DFT results

According to r2SCAN meta-GGA, Ni impurity at the fcc Rh Σ9 (114)[1-10] symmetric tilt GB (substitutional at Rh site, 0.82 solute atoms/nm²) (remark: the functionals differ on the solute's moment) has a magnetic moment of the Ni solute of 0.66 μB.